Computed values

GGA-PBE run on gamma-cesium lead triiodide (Pnma, No. 62), (0 1 0) facet, 4.9 Å film finished: specific surface energy = 0.08 J/m^2
SCAN run on Cd3ZnTe2Se2 (Cmm2, No. 35) (remark: doubtful: it includes the strain energy of another functional's geometry) finished: ΔH_mix relative to Cd3ZnTe4 (P-43m) and Cd3ZnSe4 (P-43m) = 16.36 meV atom⁻¹